Computed values

Crystal	System	Theory	Remark	Result
hafnon (HfSiO₄)	vanadium atom occupying a hafnium lattice site, charge +1, atom: O with 1 Si at 1.66 Å, 1 V at 1.96 Å and 1 Hf at 2.37 Å, 2.0 Å from the defect	r2SCAN ΔSCF	such values missed their lab check	O 1s BE shift vs. pristine crystal 0.28 eV; initial-state O 1s binding-energy shift with respect to the pristine crystal 1.02 eV; core-hole screening component of the oxygen 1s XPS chemical shift vs. the defect-free crystal -0.74 eV
the transition state of the gas-phase protolysis SiH3N(CH3)2 + CH3CH(CH3)OH → SiH3OCH(CH3)2 + HN(CH3)2	singlet path	ωB97X-D3(BJ)	-	bond-breaking Si···N distance 1.86 Å; Mayer bond index of the breaking Si···N bond 0.79; bond-breaking H···O distance 1.24 Å; Mayer bond index of the breaking H···O bond 0.46; r(Si–O) for the bond being formed 2.07 Å; MBO(Si···O) for the bond being formed 0.49
Mo monomer on Cu(100) with a quarter of the first-layer atoms replaced by Cr	-	transition-state theory on PBEsol	not checked against measurements; the search for paths was incomplete; a lower route may have been missed; a saddle lies slightly off the traced path; functionals disagree on its spin; the added element's arrangement is assumed	hop frequency per pathway in the easiest direction at 25 °C 7.5e-14 s⁻¹; hop frequency per pathway in the easiest direction at 100 °C 1.3e-08 s⁻¹; hop frequency per pathway in the easiest direction at 250 °C 0.013 s⁻¹; hop frequency per pathway in the easiest direction at 400 °C 26 s⁻¹
loss of one O atom from adsorbed MoO₂I₂ to the Mo(110) surface, leaving MoOI₂* and O*, at an oxygen precoverage of 10.7 atoms per nm²	1.12 nm² cell	harmonic transition-state theory on r2SCAN+rVV10//rev-vdW-DF2	the same calculation in rev-vdW-DF2 missed its lab check on clean surfaces' barriers; the layer has a lower arrangement that the search missed; the barrier may be far too high, as the path may not begin at the reactant's lowest pose; the layer rearranges into a higher form than its reference, and a lower one may exist	log10(reaction probability per collision from the gas) at 300 °C, site blocking by the layer ignored 0.0
gaseous MnH(CO)2	name: dicarbonylhydridomanganese	binary-encounter-Bethe (BEB) theory on G0W0 levels//ωB97X-D3(BJ)	not checked against measurements; a ground state's spin is unsure	maximum total electron ionization cross section σ_max 10.6 Å²; energy of the electron-impact ionisation cross-section maximum 90 eV
AlN	silver atom occupying an aluminum lattice site, net spin 2 μB at charge 0 and 1 μB at charge -1	r²SCAN	such barriers missed their lab check, and real ones can be far lower	nonradiative hole capture barrier in the Marcus approximation, charge state -1 before capture 0.39 eV
a-InGaO (In:Ga = 1:2)	O atom (bonded to 1 In and 2 Ga; 2.23 Å from the defect) at an O vacancy with one H 2.7 Å away (charge -1; as H on metal; the missing O was bonded to 1 In and 2 Ga; the metals nearest to the vacant site are Ga at 0.8 Å, In at 2.3 Å, Ga at 2.8 Å, Ga at 3.2 Å and Ga at 3.5 Å)	LAK on r2SCAN geometries	such values missed their lab check; a learned potential made the glass; metals trap two of the electrons, and in HSE06 such forms are almost never as stable as charge +1	electric quadrupole coupling constant C_Q of the O-17 nucleus 5.24 MHz
first transition state in aqueous cleavage of the Si-C bond of Si(OH)F₂-CH₃ (cluster model of a low-k organosilicate) by NH₂O⁻	3 further explicit waters, etchant at 1 mol/L, associative path; at this point: 2 Si-O bonds form and H transfer	B3LYP-D4/C-PCM	-	silicon–carbon separation along the bond to the leaving group 1.872 Å; abs(ν_imag) 159 cm^-1